formula & system & theory & remark & isotropic ¹⁷O hyperfine coupling [MHz] & principal ¹⁷O hyperfine value (smallest in size) [MHz] & principal ¹⁷O hyperfine value (middle in size) [MHz] & principal ¹⁷O hyperfine value (largest in size) [MHz] \\
\hline
amorphous multicomponent oxide with In, Ga and Zn cations in a mole ratio of 3:1:1 & O atom (neighbours Zn at 1.98 Å (which has 4 O), In at 2.11 Å (5 O), In at 2.18 Å (6 O), Zn at 2.29 Å (5 O); 2.94 Å from the defect) at an O vacancy (charge +1; the missing O was bonded to 3 In; nearest metals In at 2.0 Å, In at 2.1 Å, In at 2.3 Å, In at 3.3 Å and Ga at 3.6 Å) & LAK on r2SCAN geometries & not checked against measurements; a learned potential made the glass; it may ionize in a larger cell; this form is never the stable one in HSE06 & -67.1 & -59.2 & -59.4 & -82.8 \\
a-Ga2O3 & O atom (neighbours Ga at 1.90 Å (which has 4 O), Ga at 1.92 Å (4 O), Ga at 1.97 Å (5 O); 2.55 Å from the defect) at an O vacancy (charge +1; the missing O was bonded to 3 Ga; nearest metals Ga at 1.7 Å, Ga at 1.9 Å, Ga at 2.1 Å, Ga at 3.0 Å and Ga at 3.5 Å) & LAK on r2SCAN geometries & not checked against measurements; a learned potential made the glass; this form is never the stable one in HSE06 & -88.0 & -79.0 & -80.0 & -105 \\